Relaxed structures from a DFT study of Na on Zn's site next to a vacancy of O in ZnO (P63mc)

They can include metastable forms, forms that only their symmetry keeps from distorting, and reference structures, such as a clean host or a free molecule. Many lattices were held, and may come from another functional. Learned potentials proposed many of the starting structures, and made any amorphous part.

A supercell with the defect (1 Na, 35 O and 35 Zn atoms, charge -1), relaxed in r2SCAN:
71
Lattice="1.6177 -8.4059 -5.2115 -1.6177 8.4059 -5.2115 9.7063 0 -5.2115" pbc="T T T"
O 8.104 -0.93 -13.654
Zn 8.076 0.952 -13.051
Zn 9.709 -1.88 -13.014
O 6.495 -1.845 -11.066
O 8.044 0.951 -11.068
O 6.458 3.725 -11.073
O 8.084 6.526 -11.055
O 8.049 -4.787 -11.029
O 9.689 -1.947 -11.038
O 4.849 0.927 -11.037
Zn 9.659 -3.819 -10.419
Zn 6.471 -3.728 -10.433
Zn 1.611 -0.931 -10.431
Zn 4.867 -0.933 -10.409
Zn 8.113 -0.915 -10.447
Zn 3.248 1.859 -10.366
Zn 6.438 1.866 -10.394
Zn 4.852 4.693 -10.433
Zn 8.068 4.658 -10.423
O 8.069 -6.569 -8.534
O 1.616 -0.963 -8.458
O 8.105 -0.932 -8.461
O -0.002 1.887 -8.451
O 1.616 4.681 -8.459
O 4.874 4.679 -8.46
O 9.696 -3.762 -8.439
O 3.241 -3.709 -8.432
O 6.471 -3.736 -8.443
O 4.875 -0.917 -8.434
O 3.308 1.818 -8.35
O 6.455 1.846 -8.425
O 8.071 4.653 -8.441
O 4.844 -6.537 -8.275
Zn 8.072 -4.723 -7.851
Zn 6.458 -7.472 -7.805
Zn 1.627 -4.659 -7.826
Zn 4.849 -4.678 -7.791
Zn 6.49 -1.873 -7.825
Zn 9.709 -1.889 -7.826
Zn 3.252 -1.839 -7.803
Zn 1.613 0.919 -7.82
Zn 8.094 0.932 -7.818
Zn 0.016 3.746 -7.803
Zn 3.246 3.734 -7.822
Zn 6.455 3.715 -7.798
Zn 4.843 6.549 -7.838
Zn 1.655 6.559 -7.849
Zn 4.927 0.884 -7.55
O 1.435 0.817 -5.901
O 3.231 3.917 -5.902
O 1.617 6.585 -5.863
O 3.221 -7.456 -5.784
O 4.849 -4.666 -5.789
O 1.633 -4.634 -5.845
O 6.482 -1.854 -5.848
O 3.306 -1.783 -5.821
O 8.088 0.942 -5.84
O -0.002 3.751 -5.822
Zn 4.934 -0.68 -5.33
Zn 6.279 1.66 -5.331
Zn 1.597 -6.504 -5.212
Zn 3.252 -3.67 -5.22
Zn 1.601 -0.962 -5.208
Zn 8.099 -0.925 -5.21
Zn -0.018 1.863 -5.219
Na 3.216 1.858 -5.243
Zn 1.627 4.709 -5.215
O 4.872 -0.913 -3.32
O 1.614 -0.941 -3.221
O -0.003 1.875 -3.228
Zn 1.618 0.935 -2.574

A supercell with the defect (1 Na, 35 O and 35 Zn atoms, charge -1), relaxed in HSE06:
71
Lattice="1.6177 -8.4059 -5.2115 -1.6177 8.4059 -5.2115 9.7063 0 -5.2115" pbc="T T T"
O 8.102 -0.931 -13.656
Zn 8.079 0.949 -13.05
Zn 9.707 -1.88 -13.017
O 6.491 -1.845 -11.065
O 8.048 0.947 -11.066
O 6.459 3.725 -11.071
O 8.083 6.528 -11.055
O 8.054 -4.77 -11.031
O 9.688 -1.939 -11.039
O 4.852 0.927 -11.035
Zn 9.667 -3.808 -10.419
Zn 6.468 -3.728 -10.433
Zn 1.608 -0.931 -10.429
Zn 4.863 -0.934 -10.414
Zn 8.109 -0.919 -10.445
Zn 3.248 1.86 -10.377
Zn 6.445 1.865 -10.4
Zn 4.852 4.688 -10.43
Zn 8.069 4.66 -10.425
O 8.071 -6.565 -8.521
O 1.613 -0.96 -8.455
O 8.101 -0.933 -8.458
O 1.613 4.681 -8.457
O 4.873 4.678 -8.457
O 9.698 -3.758 -8.438
O 3.238 -3.712 -8.43
O 6.471 -3.734 -8.442
O 4.869 -0.922 -8.438
O 3.298 1.827 -8.362
O 6.46 1.85 -8.429
O -0.003 1.886 -8.45
O 8.073 4.654 -8.442
O 4.846 -6.536 -8.273
Zn 8.073 -4.714 -7.85
Zn 6.46 -7.47 -7.805
Zn 1.624 -4.664 -7.827
Zn 4.849 -4.677 -7.794
Zn 6.484 -1.87 -7.824
Zn 9.707 -1.885 -7.826
Zn 3.247 -1.843 -7.804
Zn 1.614 0.921 -7.818
Zn 8.093 0.932 -7.817
Zn 0.014 3.744 -7.803
Zn 3.244 3.738 -7.819
Zn 6.456 3.717 -7.8
Zn 4.844 6.548 -7.838
Zn 1.646 6.557 -7.845
Zn 4.918 0.89 -7.585
O 1.443 0.824 -5.9
O 3.229 3.916 -5.898
O 1.612 6.581 -5.859
O 3.223 -7.459 -5.787
O 4.849 -4.664 -5.791
O 1.631 -4.64 -5.844
O 6.483 -1.86 -5.846
O 3.296 -1.793 -5.822
O 8.094 0.941 -5.84
O -0.005 3.749 -5.822
Zn 4.926 -0.709 -5.318
Zn 6.303 1.682 -5.321
Zn 1.603 -6.508 -5.21
Zn 3.25 -3.678 -5.218
Zn 1.601 -0.956 -5.21
Zn 8.096 -0.925 -5.213
Zn -0.014 1.861 -5.22
Na 3.234 1.853 -5.244
Zn 1.625 4.704 -5.213
O 4.867 -0.915 -3.305
O 1.612 -0.94 -3.221
O -0.003 1.872 -3.228
Zn 1.622 0.937 -2.577

A supercell with the defect (1 Na, 35 O and 35 Zn atoms, charge -1), relaxed in PBEsol:
71
Lattice="1.6177 -8.4059 -5.2115 -1.6177 8.4059 -5.2115 9.7063 0 -5.2115" pbc="T T T"
O 8.103 -0.931 -13.657
Zn 8.076 0.95 -13.051
Zn 9.709 -1.881 -13.015
O 6.495 -1.843 -11.066
O 8.045 0.949 -11.069
O 6.458 3.727 -11.074
O 8.085 6.526 -11.057
O 8.046 -4.786 -11.029
O 9.688 -1.949 -11.039
O 4.849 0.928 -11.037
Zn 9.659 -3.819 -10.419
Zn 6.469 -3.725 -10.433
Zn 1.609 -0.93 -10.429
Zn 4.866 -0.932 -10.41
Zn 8.114 -0.916 -10.448
Zn 3.248 1.86 -10.364
Zn 6.441 1.867 -10.398
Zn 4.852 4.692 -10.43
Zn 8.068 4.659 -10.424
O 8.068 -6.569 -8.535
O 1.615 -0.962 -8.457
O 8.105 -0.934 -8.463
O -0.004 1.887 -8.451
O 1.613 4.681 -8.458
O 4.873 4.68 -8.459
O 9.696 -3.762 -8.44
O 3.24 -3.71 -8.431
O 6.469 -3.738 -8.444
O 4.875 -0.92 -8.434
O 6.46 1.848 -8.428
O 8.071 4.653 -8.442
O 4.843 -6.536 -8.268
O 3.307 1.82 -8.349
Zn 8.071 -4.721 -7.851
Zn 6.458 -7.472 -7.806
Zn 1.625 -4.66 -7.827
Zn 4.848 -4.678 -7.785
Zn 6.491 -1.874 -7.828
Zn 9.709 -1.889 -7.826
Zn 3.25 -1.84 -7.802
Zn 1.613 0.919 -7.819
Zn 8.097 0.931 -7.819
Zn 0.014 3.745 -7.8
Zn 3.244 3.738 -7.821
Zn 6.454 3.716 -7.797
Zn 4.843 6.55 -7.837
Zn 1.652 6.559 -7.845
Zn 4.934 0.883 -7.561
O 6.485 -1.856 -5.851
O 1.432 0.815 -5.904
O 3.23 3.923 -5.902
O 1.615 6.586 -5.862
O 3.22 -7.456 -5.782
O 4.848 -4.663 -5.786
O 1.632 -4.635 -5.845
O 3.304 -1.781 -5.821
O 8.091 0.941 -5.843
O -0.002 3.75 -5.82
Zn 4.938 -0.691 -5.329
Zn 6.291 1.662 -5.33
Zn 1.599 -6.503 -5.21
Zn 3.249 -3.668 -5.217
Zn 1.598 -0.962 -5.209
Zn 8.1 -0.926 -5.212
Zn -0.017 1.862 -5.219
Na 3.229 1.852 -5.245
Zn 1.626 4.711 -5.212
O 4.87 -0.914 -3.32
O 1.613 -0.94 -3.223
O -0.001 1.874 -3.229
Zn 1.62 0.935 -2.57

A supercell with the defect (1 Na, 35 O and 35 Zn atoms, charge -1), relaxed in RPBE:
71
Lattice="1.6177 -8.4059 -5.2115 -1.6177 8.4059 -5.2115 9.7063 0 -5.2115" pbc="T T T"
O 8.105 -0.927 -13.651
Zn 8.075 0.959 -13.055
Zn 9.71 -1.881 -13.012
O 6.495 -1.846 -11.067
O 8.046 0.959 -11.069
O 6.449 3.726 -11.074
O 8.079 6.528 -11.056
O 8.037 -4.803 -11.023
O 9.69 -1.957 -11.033
O 4.844 0.928 -11.044
Zn 8.118 -0.91 -10.453
Zn 9.65 -3.834 -10.417
Zn 6.466 -3.729 -10.431
Zn 1.61 -0.932 -10.438
Zn 4.869 -0.93 -10.406
Zn 6.435 1.867 -10.391
Zn 4.843 4.698 -10.436
Zn 8.06 4.658 -10.424
Zn 3.25 1.856 -10.344
O 8.065 -6.572 -8.549
O 1.615 -0.963 -8.461
O 8.105 -0.93 -8.465
O 0.003 1.889 -8.452
O 1.62 4.679 -8.461
O 4.868 4.68 -8.46
O 9.694 -3.768 -8.436
O 3.243 -3.704 -8.425
O 6.467 -3.734 -8.441
O 4.876 -0.903 -8.431
O 6.447 1.843 -8.421
O 8.064 4.651 -8.44
O 3.321 1.808 -8.331
Zn 8.066 -4.728 -7.852
Zn 6.453 -7.47 -7.811
Zn 1.625 -4.656 -7.828
Zn 4.847 -4.69 -7.796
Zn 6.489 -1.869 -7.825
Zn 9.706 -1.893 -7.828
Zn 3.254 -1.833 -7.8
Zn 1.615 0.919 -7.817
Zn 8.094 0.934 -7.815
Zn 0.019 3.749 -7.797
Zn 3.244 3.731 -7.817
Zn 6.448 3.715 -7.794
Zn 1.662 6.559 -7.849
Zn 4.838 6.554 -7.841
Zn 4.934 0.883 -7.511
O 1.454 0.821 -5.893
O 3.231 3.885 -5.888
O 1.621 6.579 -5.862
O 3.224 -7.452 -5.785
O 4.845 -4.674 -5.792
O 1.636 -4.625 -5.844
O 3.317 -1.765 -5.816
O 6.473 -1.845 -5.845
O 8.079 0.953 -5.835
O -0.003 3.754 -5.815
Zn 4.934 -0.643 -5.341
Zn 6.249 1.644 -5.341
Na 3.266 1.82 -5.277
Zn 1.597 -6.498 -5.215
Zn 3.256 -3.656 -5.226
Zn 1.6 -0.967 -5.203
Zn 8.096 -0.919 -5.21
Zn -0.006 1.865 -5.216
Zn 1.632 4.701 -5.207
O 4.87 -0.909 -3.336
O 1.615 -0.943 -3.216
O -0.001 1.876 -3.225
O 3.227 1.867 -3.111
Zn 1.627 0.938 -2.579
